Computed values

Formula, System, Method, Remark, ¹¹⁵In quadrupolar coupling constant C_Q [MHz]
amorphous InGaZnO4, "In atom (bonded to 4 O; to 5 O without the defect; 2.82 Å from the defect) at an O vacancy holding two H (charge +2; as one H on metal and a hydroxyl; the missing O was bonded to 2 In, 1 Ga and 1 Zn; nearest metals In at 2.0 Å, Zn at 2.1 Å, Ga at 2.3 Å, In at 2.8 Å and Zn at 3.2 Å)", HSE06 on r²SCAN geometries, "such values missed their lab check, which had only other elements; a learned potential made the glass; the sign means little, as η is near 1", 271